Compound	Method	Result
O/Os(0001) after exposure to 1000 L of O₂ at 250 K	the mean of r²SCAN and BEEF-vdW	adsorption energy of the last-adsorbed oxygen atoms -1.77 eV; average adsorption energy E_ads per oxygen adatom -2.13 eV
the insertion of Al(PH2) into H3C-SiH3	CCSD(T) (PySCF, basis: cc-pV(T+d)Z)	attacker singlet/triplet gap 175.84 kJ/mol
atomic oxygen on a +2% strained Re(0001) surface	r²SCAN (VASP)	adsorption energy E_ads of O at 1/4 monolayer -3.90 eV; differential O adsorption energy from 1/4 to 1/2 ML -3.84 eV
Mo Σ11(113) grain boundary	LDA (CP2K, unrelaxed, basis: double-ζ polarised, mesh ang: 28, transmission mesh ang: 130)	grain boundary specific resistivity 0.829 fΩ m²
O adsorbed on monolayer Co on Rh(111) under -4% strain	r²SCAN (our DFT code)	adsorption energy E_ads of O at 1/4 monolayer -2.92 eV
Ru (112̄1) grain boundary with interstitial S at sites 1 and 2 and substitutional S at both the loose and tight sites	r2SCAN	segregation energy per defect -1.97 eV; grain boundary energy -4.98 J/m^2; excess volume 2.70 angstrom
oxidative addition of the H₃Si–OH bond to BF	r²SCAN (PySCF)	insertion barrier relative to separated reactants 12.30 kJ/mol
substitutional sulfur on silicon site 3 of atomic plane 1, surrounded by 2 Ti, 2 Ge and 1 Si, in wide sample 3 of an amorphous Ti₀.₅₀(Si,Ge)0.50 contact to Si₀.₅Ge₀.₅	r2SCAN	dopant-induced volume change 4.07 Å3; energy remaining after the dopant is removed -0.00026 eV; magnitude of the irreversible volume change left after dopant removal 0.045 Å3
a Σ3(111) grain boundary in Cu with O in hole 1, in a 2-fold cell	r2SCAN	segregation energy per defect -0.56 eV; grain boundary energy -0.78 J/m^2; excess volume 0.665 angstrom; grain boundary specific resistivity 1.233 fΩ m²
Cu Σ11(332) grain boundary	r2SCAN	grain boundary energy 0.79 J/m^2; excess volume 0.243 angstrom; grain boundary specific resistivity 0.184 fΩ m²
sulfur migrating along Si⁰-Si²⁺-O (entry 58, with 2.36 Å Si-Si bond and 157° Si-O-Si angle) at the model B interface between (001) silicon and SiO₂ at a strain of -1.5%	HSE06	Em 3.25 eV
O-doped Ru (101̄4) GB (interstitial site 1)	r²SCAN (our DFT code, on a learned potential's structure, grain ang: 14, mesh ang: 32, relaxed ang: 10)	segregation energy per defect -2.47 eV
Σ3(111) GB in Mo with interstitial O at site 2 in a 2× supercell	r2SCAN	segregation energy per defect -2.56 eV; grain boundary energy 0.87 J/m^2; excess volume 0.391 angstrom; grain boundary specific resistivity 0.743 fΩ m²
interfacial Si hop via Si⁰-Si²⁺-O in -0.1%-strained Si(110)/SiO₂ (model D, entry #5, 2.35 Å Si-Si bond, 123° Si-O-Si angle)	HSE06	formation energy with respect to the atom in crystalline silicon 2.59 eV; ΔE of the hop 0.390 eV; Em 1.81 eV
P for Si in plane 1 (site 3, with 2 Ti, 1 Ge and 2 Si as neighbours) at a contact of amorphous Ti0.62(Si,Ge)0.38 on Si0.5Ge0.5, sample 1	r²SCAN (VASP, relaxed)	segregation energy ΔE_seg vs. bulk -1.22 eV; change in electron Schottky barrier height -0.190 eV; dopant-induced volume change -1.94 Å3
Al for Si in plane 2 (site 3, with 2 Ge and 2 Si as neighbours) at a contact of amorphous Ti0.50(Si,Ge)0.50 on Si0.5Ge0.5, wide sample 6	r2SCAN	dopant-induced volume change 1.30 Å3; energy remaining after the dopant is removed 0.00095 eV; magnitude of the irreversible volume change left after dopant removal 0.23 Å3
Se for Ge in plane 3 (site 3, with 1 Ti, 1 Ge and 2 Si as neighbours) at a contact of amorphous Ti0.62(Si,Ge)0.38 on Si0.5Ge0.5, sample 3	r²SCAN (our DFT code, on VASP's structure)	segregation energy ΔE_seg vs. bulk -2.01 eV; change in electron Schottky barrier height -0.470 eV
silicon contacted by amorphous Ti₀.₅₀Si₀.₅₀ (sample 2) with Ga in place of Si at site 1 of plane 3 (4 neighboring Si atoms)	r²SCAN (our DFT code, on VASP's structure)	segregation energy ΔE_seg vs. bulk -1.02 eV; change in electron Schottky barrier height 0.225 eV
P dopant occupying void site 2, surrounded by 1 Ti and 4 Si atoms, in the film of amorphous-Ti₀.₅₀Si₀.₅₀-on-Si contact sample 1	a tunnelling model on HSE06 + SOC	log base 10 of the area-specific contact resistance in Ω cm² -9.15
O/Ir/Ir/Ru(0001) at -4.2% strain	PET-MAD (a learned potential)	adsorption energy E_ads of O at 1/4 monolayer -2.70 eV; differential O adsorption energy from 1/4 to 1/2 ML -2.17 eV; adsorption energy of oxygen on increasing the coverage from 1/2 to 1 ML -0.32 eV; frequency of the oxygen vibration normal to the surface at 1/4 ML coverage 575 1/cm
Sn substituting for Si in atomic plane 5 of the interface between amorphous Ti₀.₅₀(Si,Ge)0.50 and Si₀.₅Ge₀.₅ (site 1, coordinated by 3 Ge and 1 Si, sample 13)	r²SCAN (our DFT code, on VASP's structure, spin orbit: False)	segregation energy ΔE_seg vs. bulk 0.03 eV; change in electron Schottky barrier height -0.009 eV
the insertion of CH(NH2) into FH2Si-Cl	CCSD(T) (PySCF, jul-cc-pV(D+d)Z)	entrance-channel well depth 4.14 kJ/mol
B substituting for Si in atomic plane 4 of the interface between amorphous Ti₀.₆₂(Si,Ge)0.38 and Si₀.₅Ge₀.₅ (site 2, coordinated by 2 Ge and 2 Si, sample 1)	r2SCAN	dopant-induced volume change -11.2 Å3; energy remaining after the dopant is removed -6e-05 eV; magnitude of the irreversible volume change left after dopant removal 0.11 Å3
oxidative addition of the H₃Si–SiH₃ bond to GaF	CCSD(T) at the basis limit	insertion barrier relative to separated reactants 200.64 kJ/mol; ΔrE -1.79 kJ/mol; attacker singlet/triplet gap 397.92 kJ/mol
silicon contacted by amorphous Mo₀.₃₃Si₀.₆₇ (sample 2) with Sb in place of Si at site 1 of plane 4 (4 neighboring Si atoms)	r²SCAN (our DFT code, on VASP's structure)	segregation energy ΔE_seg vs. bulk -0.5 eV; change in electron Schottky barrier height -0.747 eV
Co Σ9(114) GB (model 2) with two interstitial C atoms at positions 1 and 3	PET-OMATPES (a learned potential, grain ang: 18, relaxed ang: 14)	segregation energy per defect -0.63 eV; grain boundary energy 0.42 J/m^2; excess volume 0.362 angstrom
silicon contacted by amorphous Ti₀.₅₀Si₀.₅₀ (sample 15) with Sb in place of Si at site 1 of plane 2 (4 neighboring Si atoms)	r2SCAN	dopant-induced volume change 8.19 Å3; energy remaining after the dopant is removed 0.00011 eV; magnitude of the irreversible volume change left after dopant removal 0.025 Å3
O* on the W(110)-supported Mo monolayer	the mean of r²SCAN and BEEF-vdW	adsorption energy E_ads of O at 1/4 monolayer -4.31 eV; differential O adsorption energy from 1/4 to 1/2 ML -4.02 eV; adsorption energy of oxygen on increasing the coverage from 1/2 to 1 ML -3.45 eV; Δφ(θ = 1/4 ML) 0.12 eV; frequency of the oxygen vibration normal to the surface at 1/4 ML coverage 478 1/cm; swap energy of the two topmost layers of the oxygen-covered surface 0.13 eV/atom
S for Si in plane 3 (site 2, with 4 Si as neighbours) at a contact of amorphous Ti0.50Si0.50 on Si, sample 21	r2SCAN	dopant-induced volume change -0.00555 Å3; energy remaining after the dopant is removed 0.00094 eV; magnitude of the irreversible volume change left after dopant removal 0.071 Å3
arsenic transfer across the O–Si(IV)–O unit at the Si(111)/SiO₂ boundary (model A, site 8, 131° and 117° Si–O–Si linkages)	HSE06	formation energy with respect to the atom in crystalline silicon 3.77 eV; ΔE of the hop -0.550 eV; Em 0.14 eV
(314̄0) grain boundary of ruthenium	r²SCAN (VASP, on a learned potential's structure, mesh ang: 32)	grain boundary energy 1.951 J/m^2
lithium diffusing along the Si²⁺-O-Si²⁺ bridge (site 15, bond angle 143°) in model B of the SiO₂/Si(001) interface with a net charge of +1	r²SCAN (VASP, relaxed, arrangements: 3)	ΔE of the hop -0.120 eV